Calculated properties

Calculations on a Li-on-Zn substitution (site 3 of 3) in ordered Mg0.25Zn0.75S0.75Te0.25 in Pm, no. 6 (with 8.33% lithium) with B3PW91 yield a calculated largest energy gap near the Fermi level of 1.857 eV and a calculated highest occupied to lowest unoccupied eigenvalue gap of 0.000 eV.

With hybrid DFT (HSE06), we obtain for the (010) surface of WAs2 in C2/m (9.9 Å film) (remark: doubtful: it includes the strain energy of another functional's geometry) a surface energy per unit area of 1.49 J/m².

With hybrid DFT (HSE06), we obtain for neutral interstitial H in Al1 Ir4 La2 Sn3 in P-4m2, no. 115 (relative to the pure elements, supercell of 30 atoms) (remark: doubtful: it includes the strain energy of another functional's geometry) a formation energy of -0.38 eV.

Calculations on Hf2TiS4Se2 in P-3m1 with PBE0 yield a calculated largest energy gap near the Fermi level of 1.468 eV and a calculated highest occupied to lowest unoccupied eigenvalue gap of 1.468 eV.

Calculations on the (11-20) surface of SrZn2F6 in P-31m (5.3 Å film) with HISS yield an EA of 2.34 eV.

With r2SCAN+D3(BJ)-ATM, we obtain for neutral interstitial N in Cu1 In4 Pd15 in P4/mmm, no. 123 (40-site supercell) a D(E) averaged from about 0.4 eV below to about 0.4 eV above E_F of 0.697 states/eV per atom.

Calculations on ThCr2Si2-type GdIr2Si2(100) (8.1 Å thick film) with DFT (PBEsol) (remark: not the ground state) yield a mean nearest-neighbour distance of 2.491 Å, a distance between the top and bottom atomic planes of the slab of 6.365 Å and a minimum interatomic distance of 2.335 Å.

Calculations on a sheet of ZrSe2Br2 in P-1 (2 layers) with rVV10 yield an energy of cleavage of 0.31 J/m².

With DFT (PBEsol), we obtain for a neutral In vacancy defect in Ga1 In1 Mg1 O4 in Imma, no. 74 (28-site supercell) a total spin magnetic moment of the cell of 3 μB and a maximum spin magnetic moment on a single atom of 0.393 μB.

With SG4, we obtain for a (10-11) thin film of Pt2 Sn5 (~8 Å thick) an electron work function of 4.09 eV.

With DFT (r2SCAN), we obtain for a Re-on-Pt substitution in In2 Pt3 in P6_3/mmc, no. 194 (1-in-24 replacement) a D(E) averaged from about 0.4 eV below to about 0.4 eV above E_F of 0.295 states/eV per atom.

Calculations on Cu2HgGeTe2S2 in Fmm2 with DFT (r2SCAN) yield a R(589 nm) of 32.78 %, a refractive index at a wavelength of 589 nm of 3.153, an extinction coefficient κ (λ = 589 nm) of 1.231, a refractive index at a wavelength of 193 nm of 1.934 and an extinction coefficient κ (λ = 193 nm) of 1.908.